Computed values

Crystal & Space group & Case & Theory & Remark & Result \\
\hline
Na2MgZrSe4 & P2/m & neutral Mg vacancy, 32-atom cell & DFT-PBEsol & - & net spin magnetisation per cell 0.051 μ_B; highest spin moment of any atom 0.006 μ_B \\
wolframite-type MgWO$_4$ & P2/c & substitutional Mn on the Mg site, sublattice concentration 1/4 & DFT-r2SCAN & - & net spin magnetisation per cell 5 μ_B \\
double perovskite Sr$_2$AlTaO$_6$ & - & substitutional vanadium on the Al site, sublattice concentration 1/4 & LDA+U & - & net spin magnetisation per cell 2 μ_B; highest spin moment of any atom 1.746 μ_B \\
RhCoNiAl$_3$ & P4mm & substitutional Cu on the Rh site, sublattice concentration 1/4 & DFT-PBEsol & doubtful & net spin magnetisation per cell 1.107 μ_B \\
CuZn$_2$AlTe$_4$ & I-42m & substitutional Pb on the Al site, sublattice concentration 1/5 & r²SCAN+rVV10 & - & net spin magnetisation per cell 1 μ_B; highest spin moment of any atom 0.104 μ_B \\
Ba$_3$Ti$_2$MnO$_9$ & P-3m1 & neutral O interstitial, calculated in a cell of 45 atoms & vdW-DF2 & - & net spin magnetisation per cell 9.004 μ_B; highest spin moment of any atom 2.530 μ_B \\
GaAl$_7$P$_3$As$_5$ & Pm & neutral vacancy on the As sublattice (site 4 of 5), calculated in a cell of 32 atoms & DFT (LDA) & doubtful: the moment doesn't fit the electron count, so bands are partly filled on this k-mesh & net spin magnetisation per cell 0.730 μ_B; highest spin moment of any atom 0.042 μ_B \\
Cs$_3$Ag$_2$Cl$_3$Br$_2$ & Fmmm & substitutional Se on the Cl site (next to 6 Cs), sublattice concentration 1/9 & DD-r²SCANH & - & net spin magnetisation per cell 1 μ_B; highest spin moment of any atom 0.939 μ_B \\
BaCu$_2$O$_2$ & I4$_1$/amd & substitutional Rh on the Cu site, sublattice concentration 1/12 & PBEsol+SOC & doubtful: the moment doesn't fit the electron count, so bands are partly filled on this k-mesh & net spin magnetisation per cell 1.865 μ_B; highest spin moment of any atom 1.097 μ_B; largest absolute orbital contribution to an atom's magnetic moment 0.293 μ_B \\
CaHfSiO$_5$ & C2/c & substitutional Lu on the Ca site, 25% Lu doping & DFT-PBEsol & doubtful & net spin magnetisation per cell 0.259 μ_B; highest spin moment of any atom 0.021 μ_B \\
Mo2N3 & Cm & neutral N interstitial, 30-atom cell & r²SCAN+D3(BJ)-ATM & - & net spin magnetisation per cell 0.960 μ_B; highest spin moment of any atom 0.354 μ_B \\
RbCrSe$_2$ & R3m & neutral Cu interstitial defect, calculated in a cell of 28 atoms & SCAN+rVV10 & - & net spin magnetisation per cell 22 μ_B; highest spin moment of any atom 3.255 μ_B \\
CsPbInCl$_6$ & P312 & substitutional Al on the Pb site, sublattice concentration 1/6 & DFT-PBEsol & doubtful & net spin magnetisation per cell 0.500 μ_B; highest spin moment of any atom 0.056 μ_B \\
Sc4InGa3N8 & P3m1 & neutral N vacancy (site 7 of 8), 48-atom cell & DFT-r2SCAN & doubtful: the moment doesn't fit the electron count, so bands are partly filled on this k-mesh & net spin magnetisation per cell 0.875 μ_B; highest spin moment of any atom 0.062 μ_B \\
Zn2TiO4 & P4322 & Ga substituting for Ti, 1 in 4 & DSH & doubtful & net spin magnetisation per cell 1 μ_B \\
tetragonal SrHfO$_3$ & - & substitutional Rb on the Sr site, sublattice concentration 1/8 & r²SCAN+rVV10 & doubtful: the moment doesn't fit the electron count, so bands are partly filled on this k-mesh & net spin magnetisation per cell 0.687 μ_B; highest spin moment of any atom 0.044 μ_B \\